First-principles data

SevenNet-l3i5+D3(BJ) (machine-learned potential) predicts that ScTaO₄ (scandium orthotantalate) (No. 15) has an energy difference ΔE with respect to the P-4m2 phase of -101.6 meV atom⁻¹.

SevenNet-0 (machine-learned potential) gives fergusonite lutetium orthotantalate (No. 15) an energy difference ΔE with respect to the P-4m2 phase of -177.9 meV atom⁻¹.